DFT results

wurtzite BeO in P63mc, Ru migration by the interstitial mechanism, path: the lowest for long-range travel within one plane, charge +1 | PBEsol (remark: a rival form or path lies close; the supercell may bias an open shell's anisotropy; not checked against measurements) | strain derivative of the migration barrier for biaxial strain in the (001) plane (tensile positive): -64 meV/% | min. dE_m/dε over orientations (uniaxial stress ∥ [100], tensile ε > 0): -104 meV/% | largest (most positive) strain coefficient of the migration energy among orientations, under uniaxial tension along [100]: 20 meV/%
hafnon (HfO4Si), diffusion of interstitial ruthenium, path: the lowest for long-range travel along one line, charge +1 | HSE06 (remark: a change of spin could lower the barrier; the supercell may bias an open shell's anisotropy; not checked against measurements) | strain derivative of the migration barrier for biaxial strain in the (001) plane (tensile positive): -94 meV/% | slope of the hopping barrier versus tensile strain for uniaxial loading along [100]: -45 meV/%